Formula	Case	Theory	Remark	Initial-state Ga 1s binding-energy shift (relative to its element's mean in the defect-free film) [eV]	Initial-state Ga 1s binding-energy shift (relative to the same atom without the defect) [eV]
amorphous GaZnO_x (Ga/Zn = 5/1)	Ga atom (bonded to 4 O; 3.46 Å from the defect) at an O vacancy holding one H (charge +1; as H on metal; the missing O was bonded to 3 Ga; nearest metals Ga at 1.8 Å, Ga at 2.1 Å, Ga at 2.9 Å, Ga at 3.1 Å and Ga at 3.7 Å)	DFT (r2SCAN)	not checked against measurements; a learned potential made the glass; includes a lasting rearrangement of the glass; without the cell's charged background, about 0.2 eV higher per unit of positive charge; with the core hole its sign may differ	-0.33	-0.32
amorphous mixed oxide of indium, gallium and zinc in the atomic proportions 1:4:1	Ga atom (with a share of the trapped electrons; neighbours O at 1.88, 1.89 and 1.97 Å; nearest metal Zn at 2.33 Å; 3.94 Å from the defect) at interstitial H (charge -1; as a hydroxyl; nearest metals Zn at 2.4 Å, Ga at 2.5 Å, Zn at 2.6 Å, Ga at 2.6 Å and In at 3.1 Å)	DFT (r2SCAN)	not checked against measurements; a learned potential made the glass; metals trap two of the electrons, and in HSE06 such forms are almost never as stable as charge +1; includes a lasting rearrangement of the glass; without the cell's charged background, about 0.2 eV higher per unit of positive charge; with the core hole its sign may differ	-0.33	-0.32